Simulation summary

HSE06 gives Ti₃ZrB₄ (Pmm2, no. 25) a density of states within about 0.2 eV of the Fermi energy of 0.439 states/eV per atom.